- Y3Pd2PtSn3 (P-62m): r²SCAN wavelength of the dip in R(λ) 470 nm, reflectivity at the bottom of the spectral dip 43 %
- Fe3Nb2V (P6_3/mmc, hexagonal): r²SCAN wavelength of the dip in R(λ) 440 nm, reflectivity at the bottom of the spectral dip 54 %
- Ni3Al2B2 (Cmmm): r²SCAN wavelength of the dip in R(λ) 620 nm, reflectivity at the bottom of the spectral dip 40 %
- BaCu2Sn (R-3m, rhombohedral): r²SCAN wavelength of the dip in R(λ) 390 nm, reflectivity at the bottom of the spectral dip 35 %
- BaMgPtZn2 (Imm2, orthorhombic): r²SCAN wavelength of the dip in R(λ) 430 nm, reflectivity at the bottom of the spectral dip 45 %
- RhS4Y5 (I4/mmm, tetragonal): r²SCAN wavelength of the dip in R(λ) 530 nm, reflectivity at the bottom of the spectral dip 28 %
- Zr3Rh4 (R-3): r²SCAN wavelength of the dip in R(λ) 430 nm, reflectivity at the bottom of the spectral dip 49 %
- MoO4Sn (I4_1md, tetragonal): r²SCAN wavelength of the dip in R(λ) 740 nm, reflectivity at the bottom of the spectral dip 6 %
- Ni2RuU (P4/mmm, tetragonal): r²SCAN wavelength of the dip in R(λ) 530 nm, reflectivity at the bottom of the spectral dip 53 %
- ordered Mg0.25Zn0.75 (P6_3/mmc, hexagonal): r²SCAN wavelength of the dip in R(λ) 520 nm, reflectivity at the bottom of the spectral dip 65 %
- Ti4AlPN2 (P-6m2): r²SCAN wavelength of the dip in R(λ) 670 nm, reflectivity at the bottom of the spectral dip 51 %
- CrGaMn2 (P4/mmm, tetragonal): r²SCAN wavelength of the dip in R(λ) 460 nm, reflectivity at the bottom of the spectral dip 42 %